amorphous SiO2 with 4.1 OH per nm², band of the C-H stretch of CH2 bonded to C and N (the 3rd highest in wavenumber of 3 such; one mode per cell) at the reacting site after the step O-H* + SiMe3(NC4H8) → O-SiMe2(NC4H8)* + CH4, 1.5 nm² cell
functional: rev-vdW-DF2
remark: one small patch, and a learned potential made the glass; the product may have lower forms
mean bond distance of the stretching bonds: 1.107 Å